Simulation summary

Crystal; Space group; System; Functional; Remark; Result
orthorhombic HfSi2; No. 63; randomly distributed substitutional Hf on Si sites, defect-to-lattice-site ratio 5.9:100, corresponding to 9% of the silicon positions; PBEsol; "many defects may have changed form on relaxing; a cell changed shape, which a film might not allow"; "shortest distance from Hf to the nearest Hf 2.71 Å; shortest distance from Hf to the nearest Si 2.50 Å; shortest distance from Si to the nearest Si 2.32 Å"
structurally amorphous Al3Hf; -; melt-and-quench method; PBEsol; a learned potential made the glass; "shortest distance from Hf to the nearest Hf 2.90 Å; shortest distance from Hf to the nearest Al 2.60 Å; shortest distance from Al to the nearest Al 2.43 Å"
structurally amorphous HfSi; -; melt-and-quench method; PBEsol; a learned potential made the glass; "shortest distance from Hf to the nearest Hf 2.76 Å; shortest distance from Hf to the nearest Si 2.49 Å; shortest distance from Si to the nearest Si 2.24 Å"